Computed values

unsupported 8-cation-layer slab model of the (01-12) surface of α-Ga2O3 (corundum, R-3c), Miller indices referred to a 5.0 × 5.0 × 13.4 Å cell, 1 H2O adsorbed per 27 Å² surface cell on each side; one-shot HSE06 on r2SCAN+rVV10 orbitals and geometries (remark: not checked against measurements; sensitive to the arrangement of H; the k-mesh can miss a band edge); electron affinity (from the bulk band edge, mean of both faces): 3.26 eV
N(CH3)2* dissociation to CH3NCH2* + H* on the NiSi(111) surface exposing both Ni and Si; harmonic transition-state theory on optB88-vdW//rev-vdW-DF2 (remark: the same calculation in rev-vdW-DF2 missed its lab check on barriers); log10 of the forward rate constant in s⁻¹ (200 °C): 3.4; log10 of the forward rate constant in s⁻¹ (300 °C): 4.9; log10 of the forward rate constant in s⁻¹ (400 °C): 6.0; log10 of the backward rate constant in s⁻¹ (300 °C, per site at unit coverages): 1.1
GaCu2Ba [No. 166]; r2SCAN; lattice constant a (hexagonal axes): 4.274 Å; lattice constant c (hexagonal axes): 17.038 Å
product complex for the gas-phase protonolysis reaction NbF5 + HI → NbF4I + HF, calculated as a singlet; r2SCAN-D4//ωB97X-D3(BJ) (remark: not checked against measurements); enthalpy at 298 K relative to the separated reactants: 14.2 kJ/mol
a free-standing (001) film of 12 cation layers cut from polar orthorhombic (Pca21) Hf0.5Zr0.5O2, polar axis c, Hf and Zr in alternate planes, with 1 × (OH⁻ added on the positive face and H⁺ added on the negative face) per 26 Å² cell; r2SCAN+rVV10 (remark: not checked against measurements; sensitive to the arrangement of H; the k-mesh can miss a band edge); electron affinity (from the bulk band edge, polarization's positive face): 2.45 eV; electron affinity (from the bulk band edge, polarization's negative face): 1.83 eV
amorphous Al2O3 with 7.2 OH per nm², reaction [C2F3O2]* + Mo(CO)6 → [C2F3O2]Mo(CO)5* + CO at a full inhibitor layer of CF3COOH (bound by CF3COOH + OH* → C2O2F3* + H2O; 3.6 per nm²), less one molecule per cell,, 1.11 nm² cell; ωB97M-V//r2SCAN+rVV10 (remark: not checked against measurements; one patch of a glass that a learned potential made; the slab has a lower form); transition-state energy (relative to the separated reactants): 0.32 eV; activation barrier (from the adsorbed state): 1.44 eV; reaction energy (from the separated reactants to the adsorbed products): 0.22 eV; reaction energy (from the separated reactants to the separated products): 0.43 eV
rutile-type TiO2 with 1 Mg on the Ti sublattice and 2 F on the O sublattice per 16-formula-unit cell, lowest arrangement found, stress-free, space group C2/m, the ideal rutile cell's axes a ≤ b, single domain at 0 K and fixed strain; r2SCAN+rVV10 with PBEsol's Born charges and ε∞ (remark: this method missed its lab check; functionals disagree on whether it's polar; the soft mode is very sensitive to the pseudopotentials; undoped rutile TiO2 comes out much too soft); permittivity between fields of ±1 MV/cm (along b): 149; polarization induced by 1 MV/cm (along b): 13.13 μC/cm²; energy density stored at 1 MV/cm (along b): 5.66 J/cm³
bare Cu(111) following hydrogen adsorption, 13.7 × 10¹⁴ cm⁻² H added, reaction H(g) → H(surface), 0.66 nm² supercell; r2SCAN+rVV10 (remark: this method missed its lab check); mean reaction energy (from zero up to this coverage): -2.66 eV
Si2N2O [Cmc21], P on Si's site next to interstitial H, charge -2, C1 symmetry, local vibrational mode: the 2nd highest of 2, a bend or wag of H across its bond to N; PBEsol at r2SCAN's lattice (remark: may depend on the cell's size and k-points); harmonic wavenumber: 1347 cm-1
amorphous Si4O5N2, reaction Si-O + NH3 → Si-NH2 + H-O of one molecule with one Si-O bond, at one 1.61 Å bond picked as typical, with the attacked Si bonded to 3 O and 1 N, and the leaving O to 2 Si at an angle of 131° to the bond; r2SCAN+rVV10 (remark: this method missed its lab check on reaction energies; a learned potential made the glass; the attacked bond doesn't fully break); free energy of reaction (each gas at 1 bar, 25 °C): 2.25 eV; free energy of reaction (each gas at 1 bar, 400 °C): 2.87 eV; free energy of reaction (each gas at 1 bar, 900 °C): 3.66 eV
bulk solid NiCl2 [R-3m], etch reaction NiCl2(s) + H2(g) → NiHCl(g) + HCl(g); r2SCAN+rVV10; overall reaction energy per atom removed: 4.18 eV
CoSi2(111) terminating in a Si-Co-Si sandwich layer, without adsorbates, H2 adsorbed, surface cell area 1.10 nm²; optB88-vdW//r2SCAN+rVV10 (remark: not checked against measurements); molecular adsorption energy (negative if bound): -0.08 eV
gas-phase dissociative ionization e⁻ + MoMe(CO)2 → Mo(CO)2⁺ + CH3 + 2 e⁻; ωB97M-V//ωB97X-D3(BJ) (remark: not checked against measurements); thermochemical threshold energy at 0 K: 9.20 eV
Ti5P3 [No. 62]; r2SCAN+rVV10//rev-vdW-DF2 (remark: not checked against measurements); harmonic enthalpy of formation at 298 K (from solid Ti and black phosphorus): -1.252 eV/atom
Si(100)-(2×1) with the dangling bond of every dimer atom saturated by one H, Cl atom (in Cl2P; bonded to P; one of 2 alike) of reacted PCl3 (split into Cl2P (on Si) and Cl (on Si)), areal coverage of 0.85 per square nanometer; r2SCAN ΔSCF on r2SCAN+rVV10 geometries (remark: not checked against measurements; other products may be lower); core-level Cl 2p3/2 binding-energy shift (relative to Cl bonded to P in gaseous PCl3): -2.23 eV; initial-state part of the Cl 2p3/2 shift (relative to Cl bonded to P in gaseous PCl3): -0.47 eV; final-state (screening) part of the Cl 2p3/2 shift (relative to Cl bonded to P in gaseous PCl3): -1.76 eV
bilayer-stepped 4H-SiC(000-1), otherwise H-saturated, reaction SiCl4(g) → SiCl3* + Cl* (dissociative adsorption; SiCl3 goes to the C atom and Cl to the Si atom) at an atom of a step's edge and a top atom bonded to it (bare Si and bare C), 2.62 nm² supercell; transition-state theory on r2SCAN+rVV10 (remark: this method missed its lab check on barriers); log10 of the rate of crossing the barrier in s⁻¹ (from the gas at 1 Torr, per free site, 1100 °C): 2.3; log10 of the rate of crossing the barrier in s⁻¹ (from the gas at 1 Torr, per free site, 1350 °C): 2.3; log10 of the rate of crossing the barrier in s⁻¹ (from the gas at 1 Torr, per free site, 1600 °C): 2.3; log10 of the rate constant of crossing the barrier in s⁻¹ (from the adsorbed state, 1100 °C): 11.3
clean TiN(100), reaction [C6H6N]* + RuCp2 → C5H5* + [C6H6N]Ru(C5H5) (RuCp2 = bis(cyclopentadienyl)ruthenium) at a full inhibitor layer of aniline (bound by aniline → C6H6N* + ½ H2; 4.5 per nm²), surface cell area 1.78 nm²; r2SCAN+rVV10 (remark: not checked against measurements; from a constrained structure, not a true saddle; its electronic state is in doubt); activation barrier (from the adsorbed state): 4.84 eV
amorphous In-Ga-Zn oxide (In:Ga:Zn = 1:3:2), O atom (bonded to 3 Ga at 1.83 to 2.04 Å), defect-free, quenched sample 3; HSE06 on r2SCAN geometries (remark: such values missed their lab check; a learned potential made the glass); quadrupole coupling C_Q of ¹⁷O: 4.60 MHz
gaseous YCl3(AsH3)⁻, doublet, anion of: (arsine)trichloroyttrium; ωB97X-D3(BJ); Hirshfeld spin population on the arsine ligand: 0.26
hydroxyl-covered anatase TiO2(001) with a terminal OH density of 4.7 × 10¹⁴ cm⁻², N atom (in C8H25HfN4; bonded to 2 C and Hf; one of 2 alike) of reacted Hf(NMe2)4 (turned into C8H25HfN4 (with H from the slab, on O and Ti)), areal coverage of 0.78 per square nanometer; r2SCAN on r2SCAN+rVV10 geometries (remark: the real surface's full reconstruction is left out; other products may be lower); Bader charge of N (ground state): -1.28 e; Bader charge of N (with the core hole, counting its charge): -1.20 e; adsorbate's gain of Bader electrons with the core hole (which overstates the charge transfer): 0.18; range of the initial-state N 1s shifts over the like atoms (highest less lowest): 0.25 eV
S adatom on a freestanding TiS3 monolayer; HSE06 (remark: depends on the cell's size; not checked against measurements); formation energy when neutral (from α-S): 1.27 eV; formation energy when neutral (Ti-rich): 2.76 eV; formation energy when neutral (S-rich): 1.27 eV
the gas-phase dissociation HfCpF⁺ → HfCp⁺ + F; ωB97M-V//ωB97X-D3(BJ) (remark: not checked against measurements; a ground state's spin is unsure; spin-contaminated); dissociation energy at 0 K: 6.38 eV
bilayer of α-In2Se3 (fourfold side down) on α-In2Se3 (fourfold side up) midway between AcBbA BcCaB and AcBbA CaAbC stacking, anions in capital letters, lowest plane first, gate-doped equally from both sides, carrier distribution at 300 K, atoms not allowed to move; r2SCAN+rVV10 (remark: not checked against measurements); electronic free energy relative to AcBbA BcCaB stacking with 3×10¹³ electrons per cm²: 19.72 meV per unit cell
a-In-Zn-O (cation ratio In:Zn = 1:2), Zn atom (bonded to 4 O at 1.94 to 2.11 Å), quenched sample no. 2, free of defects; r2SCAN (remark: such values missed their lab check; a learned potential made the glass); quadrupole coupling C_Q of ⁶⁷Zn: 33.4 MHz; field-gradient asymmetry η: 0.39
gas-phase dissociation TiCl4(SMe2)⁺ (in loosely held pieces) → TiCl3(SMe2)⁺ + Cl; ωB97M-V//ωB97X-D3(BJ) (remark: not checked against measurements); dissociation energy at 0 K: 1.75 eV
rutile TiO2 with 2 W_Ti + 1 V_Ti per 8 f.u., most favorable arrangement found, cell and ions relaxed, space group C2/m, axes referred to ideal rutile, a ≤ b; r2SCAN+rVV10 (remark: this method missed its lab check; its symmetry isn't settled; undoped rutile TiO2 comes out much too soft); soft-mode frequency along a: 3 cm-1; soft-mode frequency along b: 3 cm-1; soft-mode frequency along c: 286 cm-1; soft-mode share of the ionic permittivity along a: 0.59; soft-mode share of the ionic permittivity along b: 0.59; soft-mode share of the ionic permittivity along c: 0.74
solid W2Cl10, molecular crystal, space group P-1, 1 formula unit per primitive cell, hypothetical packing copied from the Mo analogue; r2SCAN-D4//rev-vdW-DF2 (remark: the same calculation in rev-vdW-DF2 missed its lab check on differences between like compounds; melting and decomposition are ignored; the crystal's vibrations may need more k-points; the crystal's electronic state is unsure); log10 of the vapor pressure in Pa (25 °C): 0.0; log10 of the vapor pressure in Pa (75 °C): 2.2; log10 of the vapor pressure in Pa (125 °C): 3.8; log10 of the vapor pressure in Pa (175 °C): 5.1; sublimation temperature at a vapor pressure of 1 Torr: 346 K
low-density a-InGaZnO4 model with ρ = 4.75 g·cm⁻³, In atom (neighbours O at 2.09, 2.09, 2.14, 2.15 and 2.20 Å; nearest metal Ga at 2.79 Å; 4.57 Å from the defect) at an O vacancy (charge +1; the missing O was bonded to 1 In and 2 Ga; nearest metals Ga at 1.9 Å, In at 2.2 Å, Ga at 2.6 Å, Zn at 3.2 Å and Zn at 3.3 Å); r2SCAN (remark: a learned potential made the glass; this form is never the stable one in HSE06); net s spin on the atom (in its PAW sphere): 0.005 electrons; net p spin on the atom (in its PAW sphere): 0.002 electrons; net d spin on the atom (in its PAW sphere): 0.001 electrons
Al on Mo's site in a stack of amorphous Al2O3 between Mo(110) electrodes, in the electrode's outer plane at interface 1, at a site bonded to 3 Al + 10 Mo, 8.9×10¹³ per cm²; r2SCAN (remark: one site in one model; not checked against measurements); formation energy at the electrode's Fermi level (against fcc Al and bcc Mo): -0.59 eV
gas-phase ion-pair formation e⁻ + SiMe2(OEt) → SiMe2⁻ + OEt⁺ (rearranged) + e⁻; r2SCAN-D4//ωB97X-D3(BJ) (remark: not checked against measurements); thermochemical threshold energy at 0 K: 9.61 eV
Ru on the Al site at the Σ5 (210)[001] symmetric tilt grain boundary of L1_2 Al3Sc, segregant areal density 0.89 nm^-2; r2SCAN + Landauer transport (remark: this method missed its lab check on pure metals' clean boundaries; may not be converged); specific resistance added to the clean boundary's: 0.65 fΩ m²; specific resistance: 2.18 fΩ m²; mean electron reflection probability: 55.7 %; Landauer conductance per area: 0.2552 ×10¹⁵ S/m²
a-WO3 with 4.1 OH/nm² (W native oxide model), reaction O-H* + Ru(dmpd)2 → O-Ru(dmpd)* + Hdmpd (Ru(dmpd)2 = bis(2,4-dimethylpentadienyl)ruthenium), A = 1.46 nm², P = 10 Pa; transition-state theory on HSE06-D3(BJ)//r2SCAN+rVV10 (remark: r2SCAN+rVV10 missed its lab check on sticking probabilities; a lower path may exist; one patch of a glass that a learned potential made; the saddle may be that of another motion); Arrhenius activation energy of the reaction from the adsorbed state (250 °C): 0.16 eV; log10 of the rate constant of the reaction from the adsorbed state in s⁻¹ (250 °C): 11.6; log10 of the reverse rate constant in s⁻¹ (250 °C): 10.6; log10 of the reaction probability per collision (250 °C): 0.0